Relaxed structures from a DFT study of C on O's site next to Ga on In's site in In2O3 (Ia-3)

They can include metastable forms, forms that only their symmetry keeps from distorting, and reference structures, such as a clean host or a free molecule. Many lattices were held, and may come from another functional. Learned potentials proposed many of the starting structures, and made any amorphous part.

A supercell with the defect (1 C, 1 Ga, 31 In and 47 O atoms, charge +2), relaxed in r2SCAN:
80
Lattice="0 10.157 0 0 0 -10.157 -10.157 0 0" pbc="T T T"
In -0.001 0.099 -10.028
In -10.153 4.954 -10.001
In -2.658 7.355 -10.017
In -7.496 7.852 -10.002
O -6.52 1.335 -9.208
O -3.634 3.749 -9.2
O -1.423 8.849 -9.178
O -8.722 6.364 -9.113
O -3.759 0.978 -8.761
O -1.011 1.496 -8.809
O -9.129 3.568 -8.8
O -6.394 4.097 -8.756
O -4.155 6.482 -8.788
O -6.001 8.756 -8.791
O -1.367 6.063 -8.74
O -8.791 9.171 -8.744
In -5.074 2.543 -7.973
In -10.152 7.612 -7.94
In -7.264 0.019 -7.623
In -2.239 0.034 -7.63
In -7.906 5.033 -7.598
In -2.886 5.067 -7.603
In -0.014 2.565 -7.262
In -5.088 7.618 -7.256
O -8.819 0.985 -6.536
O -1.314 4.149 -6.479
O -6.4 6.049 -6.516
O -3.769 9.207 -6.529
O -6.041 1.428 -6.435
O -4.108 3.655 -6.428
O -0.98 8.739 -6.426
O -9.179 6.515 -6.345
O -1.465 1.378 -6.086
O -8.702 3.723 -6.06
O -3.66 6.408 -6.033
O -6.518 8.841 -6.036
In -0.027 0.102 -5.172
In -5.074 0.026 -5.089
In -7.593 2.192 -5.1
In -2.561 2.902 -5.09
In -10.082 5.023 -5.053
In -5.094 5.066 -5.087
In -7.574 7.284 -5.124
In -2.629 7.991 -5.148
O -3.651 1.352 -4.113
O -6.499 3.731 -4.13
O -1.357 6.467 -4.116
O -8.812 8.755 -4.113
O -9.188 1.402 -3.756
O -1.389 9.262 -3.79
O -6.414 0.959 -3.663
O -0.975 3.662 -3.728
O -3.746 4.139 -3.658
O -6.123 6.508 -3.731
O -4.125 8.736 -3.732
Ga -0.191 7.824 -3.563
In -5.081 2.551 -2.901
In -7.943 0.015 -2.589
In -7.339 5.065 -2.575
In -2.202 5.058 -2.57
In -2.906 0.016 -2.539
In -0.008 2.521 -2.204
In -5.096 7.617 -2.2
C -10.14 7.577 -1.691
O -1.335 0.952 -1.414
O -4.127 1.437 -1.358
O -6.064 3.668 -1.379
O -8.852 4.104 -1.41
O -3.589 6.114 -1.401
O -6.568 9.129 -1.395
O -0.687 6.689 -1.106
O -9.366 8.384 -1.079
O -8.743 1.248 -0.994
O -1.421 3.808 -0.974
O -6.448 6.39 -0.965
O -3.714 8.839 -0.966
In -5.122 0.031 -0.026
In -2.567 2.213 -0.026
In -7.587 2.864 -0.032
In -5.045 5.045 -0.028

A supercell with the defect (1 C, 1 Ga, 31 In and 47 O atoms, charge +2), relaxed in HSE06:
80
Lattice="0 10.157 0 0 0 -10.157 -10.157 0 0" pbc="T T T"
In -0.009 0.102 -10.024
In -10.145 4.955 -10.005
In -2.661 7.355 -10.015
In -7.495 7.852 -10.006
O -6.522 1.332 -9.205
O -3.633 3.752 -9.194
O -1.432 8.851 -9.173
O -8.712 6.363 -9.112
O -3.76 0.986 -8.763
O -1.015 1.495 -8.808
O -9.131 3.572 -8.801
O -6.394 4.087 -8.757
O -4.148 6.483 -8.788
O -6.01 8.756 -8.792
O -1.361 6.065 -8.742
O -8.799 9.17 -8.744
In -5.074 2.543 -7.97
In -10.151 7.611 -7.94
In -7.271 0.017 -7.623
In -2.244 0.034 -7.63
In -7.903 5.035 -7.6
In -2.877 5.067 -7.602
In -0.014 2.568 -7.263
In -5.09 7.617 -7.26
O -8.824 0.99 -6.536
O -1.308 4.145 -6.47
O -6.396 6.052 -6.519
O -3.774 9.201 -6.531
O -6.048 1.425 -6.438
O -4.099 3.657 -6.431
O -0.987 8.74 -6.428
O -9.171 6.517 -6.35
O -1.466 1.377 -6.092
O -8.695 3.723 -6.073
O -3.658 6.411 -6.041
O -6.524 8.838 -6.041
In -0.03 0.102 -5.176
In -5.078 0.025 -5.092
In -7.593 2.197 -5.104
In -2.56 2.899 -5.092
In -5.091 5.066 -5.092
In -7.574 7.28 -5.12
In -2.632 7.992 -5.149
In -10.067 5.021 -5.044
O -3.657 1.352 -4.111
O -6.49 3.727 -4.13
O -1.356 6.473 -4.102
O -8.825 8.75 -4.099
O -9.182 1.4 -3.76
O -1.395 9.269 -3.796
O -6.414 0.965 -3.67
O -0.982 3.659 -3.728
O -3.747 4.131 -3.665
O -6.114 6.506 -3.735
O -4.122 8.741 -3.733
Ga -0.205 7.835 -3.549
In -5.081 2.552 -2.901
In -7.937 0.022 -2.594
In -2.209 5.048 -2.575
In -7.337 5.058 -2.582
In -2.911 0.023 -2.54
In -0.006 2.521 -2.207
In -5.094 7.616 -2.203
C -10.148 7.584 -1.675
O -1.34 0.962 -1.411
O -4.125 1.438 -1.356
O -6.066 3.668 -1.377
O -8.846 4.086 -1.403
O -3.579 6.113 -1.397
O -6.573 9.13 -1.395
O -0.68 6.69 -1.099
O -9.371 8.378 -1.066
O -8.75 1.239 -1
O -1.417 3.811 -0.98
O -6.436 6.394 -0.971
O -3.722 8.837 -0.972
In -5.122 0.031 -0.023
In -2.568 2.218 -0.024
In -7.588 2.859 -0.03
In -5.047 5.045 -0.024

A supercell with the defect (1 C, 1 Ga, 31 In and 47 O atoms, charge +2), relaxed in PBEsol:
80
Lattice="0 10.157 0 0 0 -10.157 -10.157 0 0" pbc="T T T"
In -10.151 0.101 -10.037
In -10.15 4.949 -9.991
In -2.654 7.353 -10.019
In -7.489 7.849 -9.982
O -6.511 1.331 -9.203
O -3.622 3.742 -9.191
O -1.41 8.843 -9.188
O -8.719 6.361 -9.081
O -3.754 0.98 -8.768
O -1.011 1.488 -8.815
O -9.116 3.563 -8.8
O -4.15 6.485 -8.783
O -5.994 8.764 -8.788
O -6.389 4.091 -8.75
O -1.365 6.066 -8.74
O -8.79 9.171 -8.748
In -5.068 2.536 -7.97
In -10.152 7.616 -7.94
In -7.263 0.031 -7.63
In -2.236 0.028 -7.641
In -7.895 5.024 -7.586
In -2.905 5.072 -7.609
In -0.013 2.547 -7.275
In -5.08 7.628 -7.258
O -8.816 0.997 -6.538
O -1.348 4.115 -6.527
O -6.402 6.066 -6.508
O -3.769 9.212 -6.532
O -6.049 1.441 -6.428
O -4.124 3.664 -6.421
O -0.982 8.737 -6.43
O -9.184 6.515 -6.299
O -1.47 1.375 -6.094
O -6.51 8.864 -6.052
O -8.723 3.74 -6.043
O -3.67 6.406 -6.023
In -0.029 0.106 -5.183
In -7.57 7.33 -5.154
In -2.637 7.996 -5.154
In -5.073 0.034 -5.092
In -7.601 2.197 -5.094
In -2.579 2.891 -5.098
In -0.027 5.018 -5.143
In -5.112 5.069 -5.08
O -3.651 1.344 -4.108
O -6.519 3.741 -4.1
O -1.331 6.467 -4.121
O -8.825 8.742 -4.109
O -9.186 1.39 -3.758
O -1.411 9.283 -3.805
O -6.414 0.965 -3.665
O -0.972 3.678 -3.749
O -3.757 4.136 -3.66
O -6.227 6.501 -3.706
O -4.14 8.723 -3.737
Ga -0.225 7.864 -3.545
In -5.074 2.535 -2.901
In -7.937 0.012 -2.585
In -2.204 5.053 -2.57
In -2.911 0.012 -2.532
In -7.246 5.022 -2.489
In -0.004 2.524 -2.215
In -5.104 7.619 -2.198
C -10.133 7.568 -1.689
O -1.327 0.951 -1.42
O -4.119 1.428 -1.357
O -8.84 4.134 -1.436
O -3.591 6.112 -1.4
O -6.567 9.118 -1.385
O -6.029 3.634 -1.342
O -0.663 6.656 -1.119
O -9.335 8.356 -1.082
O -8.74 1.263 -1.002
O -1.402 3.8 -0.985
O -3.712 8.831 -0.973
O -6.428 6.382 -0.94
In -5.115 0.027 -0.026
In -2.559 2.208 -0.031
In -7.584 2.853 -0.02
In -5.023 5.038 -0.007

A supercell with the defect (1 C, 1 Ga, 31 In and 47 O atoms, charge +2), relaxed in RPBE:
80
Lattice="0 10.157 0 0 0 -10.157 -10.157 0 0" pbc="T T T"
In -10.15 0.106 -10.019
In -0.012 4.945 -9.994
In -2.661 7.36 -10.013
In -7.491 7.852 -9.998
O -6.531 1.337 -9.212
O -3.624 3.757 -9.2
O -1.424 8.857 -9.176
O -8.725 6.358 -9.124
O -3.765 0.973 -8.757
O -1.01 1.514 -8.806
O -9.127 3.553 -8.805
O -6.389 4.105 -8.76
O -4.166 6.481 -8.793
O -5.986 8.757 -8.795
O -1.368 6.065 -8.733
O -8.789 9.168 -8.738
In -5.073 2.547 -7.979
In -10.152 7.61 -7.939
In -7.258 0.023 -7.624
In -2.235 0.037 -7.627
In -7.908 5.033 -7.605
In -2.883 5.065 -7.595
In -5.079 7.621 -7.253
In -0.017 2.572 -7.246
O -8.825 0.98 -6.544
O -1.293 4.169 -6.465
O -6.394 6.047 -6.531
O -3.764 9.209 -6.533
O -6.032 1.439 -6.43
O -4.109 3.647 -6.421
O -0.973 8.727 -6.414
O -9.181 6.521 -6.339
O -1.476 1.374 -6.075
O -8.679 3.725 -6.058
O -3.652 6.403 -6.026
O -6.519 8.851 -6.037
In -0.029 0.096 -5.162
In -5.065 0.029 -5.087
In -7.589 2.178 -5.097
In -2.555 2.916 -5.083
In -5.099 5.067 -5.087
In -7.57 7.284 -5.135
In -2.619 7.987 -5.137
In -10.036 5.017 -5.011
O -3.634 1.351 -4.109
O -6.524 3.744 -4.133
O -1.369 6.443 -4.122
O -8.785 8.76 -4.121
O -9.188 1.407 -3.756
O -1.363 9.244 -3.757
O -0.968 3.65 -3.722
O -6.131 6.518 -3.738
O -4.125 8.725 -3.735
O -6.406 0.953 -3.649
O -3.754 4.15 -3.646
Ga -0.15 7.777 -3.584
In -5.086 2.558 -2.906
In -7.951 0.003 -2.585
In -7.384 5.087 -2.601
In -2.197 5.068 -2.567
In -2.898 0.011 -2.537
In -0.012 2.513 -2.196
In -5.099 7.617 -2.199
C -10.119 7.562 -1.707
O -1.326 0.941 -1.413
O -4.13 1.451 -1.357
O -6.08 3.675 -1.393
O -8.879 4.125 -1.427
O -3.601 6.119 -1.408
O -6.56 9.128 -1.398
O -0.705 6.703 -1.112
O -9.363 8.402 -1.101
O -8.73 1.251 -0.991
O -1.44 3.81 -0.971
O -6.478 6.382 -0.982
O -3.703 8.846 -0.968
In -5.125 0.039 -0.037
In -2.57 2.208 -0.026
In -7.586 2.874 -0.045
In -5.046 5.044 -0.045
